Task: estimate the transition-state theory on rev-vdW-DF2//r2SCAN+rVV10 (no better than guessing on published processes) result for the initial uptake of bis(ethylcyclopentadienyl)ruthenium after the inhibitor 1,2,4-triazole (100 Pa; a full layer wherever it stays) on bare Ru(0001) versus methylated amorphous SiO2 (SiOCH model) with 2.8 Si-CH3 per nm² and 1.4 OH per nm² (precursor at 10 Pa) (remark: this method missed its lab check on sticking probabilities; first steps on ideal surfaces, not a film's selectivity; one patch of a glass that a learned potential made; the limits are for a further step that takes 1 s or no time; the slab may have a lower form; this approach missed its lab check on selectivity; uptake on Ru(0001) is rough; uptake on SiOCH may be too high).
Answer: minimum log10 ratio of the uptake rate on Ru(0001) to that on SiOCH at 150 °C 11.8 and upper bound on log10 of the uptake-rate ratio, Ru(0001) to SiOCH, at 150 °C 14.8